Calculations on an O atom (bonded to 3 Ga at 1.85 to 1.89 Å) in a-InGaZnO4 (cooling rate 3 K/ps) (defect-free, melt-quenched sample 5) with r²SCAN (remark: such values missed their lab check; a learned potential made the glass) yield a C_Q(¹⁷O) of 5.45 MHz and an EFG asymmetry parameter η of 0.31.